Calculated properties

- NH2/NH3-terminated AlN(0001), with NH2 on 3/4 and NH3 on 1/4 of the topmost Al atoms, reaction N-H* + HfCp(NMe2)3 → N-Hf(C5H5)(NMe2)2* + HNMe2 (HfCp(NMe2)3 = (cyclopentadienyl)tris(dimethylamido)hafnium), A = 1.00 nm², P = 10 Pa: transition-state theory on r2SCAN+rVV10 (remark: this method missed its lab check on sticking probabilities; an upper limit; the polar slab has an unscreened field; the product isn't quite the equation's) Arrhenius activation energy of the reaction from the adsorbed state (250 °C) 2.10 eV, log10 of the prefactor of the reaction from the adsorbed state in s⁻¹ (250 °C) 11.0, log10 of the rate constant of the reaction from the adsorbed state in s⁻¹ (250 °C) -9.2, log10 of the reaction probability per collision (250 °C) -21.8
- Pt (Fm-3m), (110) surface, 15.3 Å slab, relaxed in the 1×1 cell, cut between atomic planes 1.39 Å apart, for the outermost Pt atom: r2SCAN (remark: a lower, probably false magnetic state was set aside) outward displacement from the bulk site -0.14 Å, lateral displacement from the bulk site 0.00 Å, Bader charge -0.03 e, shortest Pt-Pt distance 2.677 Å
- isolated K⁰–Hg⁰ atom pair, CM-frame energies, classical scattering off the repulsive wall of the lowest electronic state found: scalar-relativistic MP2 (remark: not checked against measurements) momentum-transfer cross section (at 100 eV) 4.67 Å², momentum-transfer cross section (at 300 eV) 2.84 Å², momentum-transfer cross section (at 1000 eV) 1.55 Å²
- reaction CpH* → (Cp)* + H* on Sc/Si-terminated ScSi(010) (axes c < a < b): harmonic transition-state theory on rev-vdW-DF2 (remark: this method missed its lab check on barriers) log10 of the forward rate constant in s⁻¹ (200 °C) 11.2, log10 of the forward rate constant in s⁻¹ (300 °C) 11.5, log10 of the forward rate constant in s⁻¹ (400 °C) 11.7, log10 of the backward rate constant in s⁻¹ (300 °C, per site at unit coverages) 2.3, log10 of the reaction probability per collision from the gas (300 °C) 0.0
- O-deficient site (V_O) with added N close to the a-Al2O3/a-SiO2 interface, in the amorphous Al2O3, 0.6 Å away from interface 1: r2SCAN (remark: one site in one model; not checked against measurements) passivation reaction energy (negative if exothermic) exchanging atoms with N2 molecules (Fermi level at mid-gap of amorphous Al2O3) -0.11 eV, passivation reaction energy (negative if exothermic) from NH3, releasing 3/2 H2 (Fermi level at mid-gap of amorphous Al2O3) 0.88 eV
- clean (110)-oriented RuAl surface, surface Ru atom (bonded to 6 Al and 4 Ru, and to Ga of the adsorbate; level with the adsorbate-free surface's top heavy atom) beside reacted GaCl3 (split into ClGa (on Ru) and 2 × Cl (on Al and Ru)), surface coverage 1.00 nm⁻²: r2SCAN on r2SCAN+rVV10 geometries (remark: other products may be lower) Bader charge of Ru (ground state) -1.91 e, Bader charge of Ru (with the core hole, counting its charge) -1.75 e
- a-InGaZnO (In:Ga:Zn = 2:1:1), Zn atom (bonded to 4 O; 3.48 Å from the defect) at an O vacancy (charge 0; the missing O was bonded to 1 In, 1 Ga and 1 Zn; nearest metals Ga at 1.5 Å, In at 1.7 Å, Zn at 2.0 Å, Ga at 3.1 Å and Zn at 3.5 Å): r2SCAN (remark: such values missed their lab check; a learned potential made the glass) quadrupole coupling C_Q of ⁶⁷Zn 12.0 MHz, field-gradient asymmetry η 0.76
- HfO2 (Pca21), interstitial Ni: HSE06 (remark: a lower state may be missing; less sure for a partly filled d or f shell; the host's gap may be too narrow; this method missed its lab check) transition level above valence band (0/-2) 5.05 eV, transition level below conduction band (0/-2) 1.02 eV